Simulation summary

- N in place of one Ir atom 3.5 Å below the Si-terminated IrSi(011) surface, axes b < a < c, N relaxes off the site: r2SCAN+rVV10 on rescaled rev-vdW-DF2 geometries (remark: the same calculation in rev-vdW-DF2 missed its lab check on pure metals; a whole plane shifted sideways, so it may depend on the slab's size) energy change on replacing one iridium atom with nitrogen drawn from gaseous NH3 less 3/2 H2, the removed atom going to solid iridium 2.76 eV